{"compound": "CoSn2Zr6", "space_group": "P-62m", "system": "neutral zirconium on the tin site (ZrSn), 27-atom supercell, referenced to the pure elements", "method": "r2SCAN", "energy of formation [eV]": 1.87}